Simulation summary

## L12 FePd<sub>3</sub>
EAM (force field) results
highest zone-centre vibration of the computed cell: 238.8 cm⁻¹